- Al7P4Sb2As (P1, no. 1): DFT-HSE06 (remark: doubtful: it includes the strain energy of another functional's geometry) Al7P4Sb3–Al7P4As3 mixing energy (R3 endmembers as reference) 5.462 meV atom⁻¹